With r2SCAN, we obtain for Li2Sc3Zr5N9 (Pm) a bulk elastic modulus of 186 GPa.
With r2SCAN, we obtain for AuAgSe (310) (C2/m, no. 12) an E_surf of 0.37 J/m².
Calculations on HfTaB4 (Cmcm) with r2SCAN yield a volume of 9.5 Å^3/atom.
With r2SCAN+rVV10, we obtain for Sn2Te5 (R-3m, no. 166) a shear modulus of 18 GPa and an E of 49 GPa.
Calculations on the (20-21) surface of ZrRuB (P-62m) with r2SCAN yield an E_surf of 2.75 J/m².
Calculations on Ge5O12H4 (P-1, no. 2) with HSE06 yield a theoretical lowest direct bandgap of 4.12 eV.
With r2SCAN, we obtain for CoFe3Y2 (R-3m, no. 166) a total magnetic moment per atom of 1.14 μB per atom.
Calculations on Sr4As2O (I4/mmm) with the study of doping limits (r2SCAN, against HSE06's band edges) yield a p-type doping limit relative to the valence band maximum of -0.18 eV and a depth of the n-type pinning level below the bottom of the conduction band of -0.40 eV.